crystal  case  method  remark  lower bound on log10 of the ratio of uptake rates, Cu(111) to SiO2, at 150 °C  lower bound on log10 of the ratio of uptake rates, Cu(111) to SiO2, at 250 °C  lower bound on log10 of the ratio of uptake rates, Cu(111) to SiO2, at 350 °C  log10(uptake rate on Cu(111) / uptake rate on SiO2) at 150 °C, upper limit  log10(uptake rate on Cu(111) / uptake rate on SiO2) at 250 °C, upper limit  log10(uptake rate on Cu(111) / uptake rate on SiO2) at 350 °C, upper limit
bare Cu(111) versus amorphous SiO2 with 4.1 OH per nm²  initial uptake of Mo(CO)6 with no inhibitor, precursor at 10 Pa  transition-state theory on rev-vdW-DF2//r2SCAN+rVV10 (no better than guessing on published processes)  this method missed its lab check on sticking probabilities; first steps on ideal surfaces, not a film's selectivity; one patch of a glass that a learned potential made; the limits are for a further step that takes 1 s or no time; the slab has a lower form; this approach missed its lab check on selectivity; uptake on Cu(111) may be too high  7.3  3.5  0.9  11.6  10.3  9.3